Calculated properties

| Compound | Space group | measured | Functional | Result |
|---|---|---|---|---|
| Ni5Sb | P-62m | - | r2SCAN | mass density 9.71 g cm⁻³; cohesion energy 4.33 eV atom⁻¹; N(EF) 0.862 per eV per atom |
| NaZn2(BO3)Cl2 | R32 | - | r2SCAN+rVV10 | mass density 2.75 g cm⁻³; decomposition energy (negative if stable) 43 meV per atom; cohesion energy 4.43 eV atom⁻¹ |
| cubic PtSbP | P2_13 | - | PBE | mass density 9.91 g cm⁻³; decomposition energy (negative if stable) 77 meV per atom; cohesion energy 4.42 eV atom⁻¹ |
| monoclinic CuZnO3H3Cl | P2_1/m | - | r2SCAN+rVV10 | mass density 3.65 g cm⁻³; cohesion energy 3.68 eV atom⁻¹ |
| Fe3OCl6 | Amm2 | - | r2SCAN+U+rVV10 | mass density 2.81 g cm⁻³ |
| USiB | P63/mmc | - | r2SCAN | mass density 10.03 g cm⁻³; decomposition energy (negative if stable) 47 meV per atom; cohesion energy 5.90 eV atom⁻¹; N(EF) 0.82 per eV per atom |
| trigonal NbCoCl6 | P312 | - | r2SCAN+U | mass density 2.87 g cm⁻³; decomposition energy (negative if stable) 39 meV per atom |
| Ca3Ga2P4 | C2/c | density = 3.174 g/cm³ (monoclinic, single crystal, 200 K, X-ray density) | r2SCAN | mass density 3.18 g cm⁻³; decomposition energy (negative if stable) -3 meV per atom; cohesion energy 3.88 eV atom⁻¹ |
| tetragonal InTlSe2 | I4/mcm | density = 7.18 g/cm³ (tetragonal, single crystal, 293 K) | rev-vdW-DF2 | mass density 7.02 g cm⁻³; decomposition energy (negative if stable) -41 meV per atom |
| BeGeV2O8 | P-4 | - | r2SCAN | mass density 2.53 g cm⁻³; decomposition energy (negative if stable) 44 meV per atom; cohesion energy 5.67 eV atom⁻¹ |
| trigonal TlFeSe2O8 | P-3 | - | r2SCAN | mass density 4.92 g cm⁻³; decomposition energy (negative if stable) -13 meV per atom; cohesion energy 3.83 eV atom⁻¹ |
| tetragonal FeOF | P4/mbm | FeOF (rutile, P42/mnm): density = 4.53 g/cm³ (directly observed density) | r2SCAN+U | mass density 3.64 g cm⁻³; decomposition energy (negative if stable) 172 meV per atom |
| orthorhombic TiCoCsO4 | Pmmn | - | r2SCAN+rVV10 | mass density 5.04 g cm⁻³; cohesion energy 5.51 eV atom⁻¹ |
| double perovskite WCa3O6 | - | - | r2SCAN | mass density 5.17 g cm⁻³; decomposition energy (negative if stable) 8 meV per atom; cohesion energy 6.19 eV atom⁻¹ |
| rhombohedral CeNa2Cl6 | R-3 | - | r2SCAN+rVV10 | mass density 2.70 g cm⁻³; decomposition energy (negative if stable) 13 meV per atom; cohesion energy 3.83 eV atom⁻¹ |
| orthorhombic Zn2PtSr | Cmcm | - | r2SCAN | mass density 7.95 g cm⁻³; decomposition energy (negative if stable) 7 meV per atom; cohesion energy 3.23 eV atom⁻¹; N(EF) 0.47 per eV per atom |